DFT-PBEsol gives an As dopant on a Ge site (As(Ge)) (6-fold site) in monoclinic U3Cu4Ge4 (C2/m) (1/12 substitution) an energy of substitution of -0.2 eV.
HSE06+D3(BJ) predicts that a 2D sheet of monoclinic TaMoSe4 (Cm) (thickness of 2 layers) has a computed Eg of 0.2 eV.
GAM predicts that Bi substituting for Sb in CdAlSbSe (R3m) (1 in 16) (remark: doubtful: it includes the strain energy of another functional's geometry) has an energy of substitution of 0.6 eV.
DFT-r2SCAN predicts that a neutral Ga monovacancy (V(Ga)) (3-fold site) in rhombohedral Ba6Ga5N (R-3c) (simulation box of 24 atoms) has a mean radial displacement of the defect's first coordination shell (positive outward) of -0.013 Å and a maximum atomic displacement in the host lattice of 0.096 Å.
DFT-HSE06 predicts that a Mn dopant on a Hf site (Mn(Hf)) (10-fold site) in tetragonal Hf3Te2 (I4/mmm) (1/15 substitution) (remark: doubtful: a missing or small moment may come from starting with too little spin, or none) has a total magnetic moment per cell of 0.000 Bohr magnetons and a highest spin magnetic moment among all atomic sites of 0.000 Bohr magnetons.
OFR2 predicts that Al substituting for Sn in Cu2CdSnS3Se (Cm) (1 in 4) (remark: doubtful) has a computed max. energy gap near EF of 0.442 eV.
r2SCAN+SOC predicts that the (010) monoclinic HfNb3C2N2 surface (Cm) (6.1 Å thin film) (remark: doubtful: it includes the strain energy of another functional's geometry) has a surface formation energy of 2.9 J/m^2.
GFN1-xTB (tight binding) predicts that tetragonal Ti3O4 (I4/mmm) has a density of states within about 0.4 eV of the Fermi energy of 1.942 states/eV per atom.
HISS gives monoclinic beryllium diphosphide (P2_1/c) a computed max. energy gap near EF of 2.102 eV and a computed HOMO-LUMO energy gap ΔEHL of 2.102 eV.
HSE06+D3(BJ) gives monoclinic InGaTeS (Pm) a computed Eg of 1.1 eV.
HSE12s+SOC gives the (11-20) trigonal RbLiHgF6 surface (P312) (10.8 Å thin film) a computed direct band gap of 0.836 eV.
DFT (LDA) gives an As dopant on a N site (As(N)) (site 6 of 6) in monoclinic YTa3N6 (P2_1/m) (1/24 substitution) (remark: doubtful: it includes the strain energy of another functional's geometry) an energy of substitution of 5.6 eV.
DFT-PBEsol gives the (10-10) hexagonal LaPd2Ga surface (P6_3/mmc) (3.8 Å thin film) a surface formation energy of 1.5 J/m^2.
DFT-r2SCAN predicts that a neutral Sn monovacancy (V(Sn)) in tetragonal Ni9Sn2Sb (I4/mmm) (simulation box of 48 atoms) has a mean radial displacement of the defect's first coordination shell (positive outward) of -0.118 Å and a maximum atomic displacement in the host lattice of 0.145 Å.
DFT (LDA) gives the (001) tetragonal PdAg2 surface (I4/mmm) (17.8 Å thin film) a surface formation energy of 1.4 J/m^2.
DFT-PBEsol gives a (010) film of CdGeN2 (about 14 Å thick (on the ordered crystal's own axes), with Mg for the outermost Cd) an ionisation energy of 5.5 eV.
DFT-HSE06 predicts that a neutral Se-on-Cu antisite defect (Se(Cu)) in orthorhombic Cu2SiSe3 (Imm2) (30 atoms per supercell, pure elements as reference) (remark: doubtful: it includes the strain energy of another functional's geometry) has a formation energy of 2.8 eV.
DFT-PBEsol predicts that trigonal In5AlN3P3 (P3m1) has a density of states within about 0.4 eV of the Fermi energy of 0.068 states/eV per atom.
HSE06+BSE gives a 2D sheet of monoclinic ZrICl (C2/m) (1-layer slab) a lowest direct exciton binding energy of 0.613 eV and a first bright exciton energy EX of 0.777 eV.
SevenNet-0 (machine-learned potential) gives a neutral Th monovacancy (V(Th)) in monoclinic BaThP2O8 (C2/c) (48 atoms per supercell, pure elements as reference) a formation energy of 17.5 eV.
DFT-r2SCAN gives Y2Cr3FeCo2C2 (Fmmm) (remark: not the ground state) a density of states within about 0.4 eV of the Fermi energy of 0.595 states/eV per atom, a spin polarization around the Fermi energy of -35.72 % and a highest spin magnetic moment among all atomic sites of 2.697 Bohr magnetons.
DFT-r2SCAN gives a Si dopant on an Al site (Si(Al)) (site 4 of 6) in trigonal Al6P3AsSb2 (P3m1) (1/18 substitution) a lattice parameter a of 4.051 Å, a cell parameter along the c axis of 19.93 Å, an average bond length at the dopant site (4 nearest neighbors) of 2.488 Å and a relative variation of the volume per atom of -0.289 %.
DFT-HSE06 predicts that the (010) orthorhombic LaPdZn2Si surface (Imm2) (8.6 Å thin film) (remark: doubtful: it includes the strain energy of another functional's geometry) has a surface formation energy of 1.1 J/m^2.
DFT-HSE06 gives the (10-10) hexagonal Nb2Mn3Al surface (P6_3/mmc) (4.2 Å thin film) a density of states within about 0.2 eV of the Fermi energy of 0.522 states/eV per atom, a spin polarization around the Fermi energy of 3.85 % and a highest spin magnetic moment among all atomic sites of 4.095 Bohr magnetons.